Simulation summary

formula  case  theory  remark  result
amorphous In-Ga-Zn-O (In:Ga:Zn = 2:1:2)  Ga atom (with a share of the trapped electrons; neighbours O at 1.88, 1.89 and 1.95 Å; nearest metal Zn at 2.46 Å; 1.91 Å from the defect) at an O vacancy (charge 0; the missing O was bonded to 1 Ga and 3 Zn; nearest metals Zn at 1.2 Å, Ga at 1.9 Å, Zn at 2.3 Å, Zn at 2.6 Å and Zn at 3.6 Å)  r²SCAN  a learned potential made the glass  change in s-orbital occupation in the atomic sphere relative to the same atom in the defect-free structure 0.12
gaseous SiCl2(OtBu)  name: (tert-butoxo)dichlorosilicon  G0W0@ωB97X-D3(BJ)//ωB97X-D3(BJ)  not checked against measurements  vertical ionization energy from occupied level 19 (counted from the HOMO, degenerate levels as one) 16.0 eV; vertical ionization energy from occupied level 20 (counted from the HOMO, degenerate levels as one) 16.1 eV; vertical ionization energy from occupied level 21 (counted from the HOMO, degenerate levels as one) 17.2 eV; vertical ionization energy from occupied level 22 (counted from the HOMO, degenerate levels as one) 19.7 eV; vertical ionization energy from occupied level 23 (counted from the HOMO, degenerate levels as one) 22.9 eV; vertical ionization energy from occupied level 24 (counted from the HOMO, degenerate levels as one) 25.1 eV
anatase TiO$_2$ (101) (bulk I41/amd, free-standing slab, 6 cation layers)  2×1 cell, bare, doped with 1 N for O and 1 F for O per 39 Å² cell, dopants in the middle layers  one-shot HSE06 on r2SCAN+rVV10 orbitals and geometries  not checked against measurements; one-shot gaps come out too wide in this compound; the k-mesh can miss a band edge  electron affinity χ (two-surface average) 4.22 eV; computed energy band gap (counting any surface states) 3.74 eV
amorphous Ga-Zn oxide (Ga:Zn = 1:1)  O atom (neighbours Ga at 1.85 Å (which has 4 O), Ga at 2.00 Å (6 O), Zn at 2.04 Å (4 O), Zn at 2.18 Å (3 O); 2.87 Å from the defect) at an O vacancy (charge 0; the missing O was bonded to 1 Ga and 2 Zn; nearest metals Zn at 1.4 Å, Ga at 1.7 Å, Zn at 1.9 Å, Ga at 3.1 Å and Ga at 3.4 Å), 1 eV broadening, energy scale calibrated to ZnO's measured peak  r2SCAN with a full core hole  not checked against measurements; a learned potential made the glass  O K-edge absorption cross section at the 1st of 2 peaks 1.19 Mb; maximum cross-section σ$_{max}$ of O K-edge absorption peak 2 of 2 0.90 Mb